Calculated properties

We ran LAK with a full core hole on r2SCAN geometries on an O atom (neighbours Ga at 1.98 Å (which has 5 O), In at 2.08 Å (4 O), In at 2.16 Å (6 O), In at 2.32 Å (7 O); 4.0 Å from the defect) at an O vacancy (charge +2; the missing O was bonded to 1 In, 2 Ga and 1 Zn; nearest metals Ga at 2.2 Å, Ga at 2.2 Å, In at 2.3 Å, Zn at 2.7 Å and In at 3.3 Å) in non-crystalline InGaZnO4 (1 eV broadening, energy scale calibrated to ZnO's measured peak) (remark: not checked against measurements; a learned potential made the glass) and found that its peak cross-section of the O K-edge absorption (1st of 2 peaks) is 1.04 Mb and its peak cross-section of the O K-edge absorption (2nd of 2 peaks) is 0.66 Mb.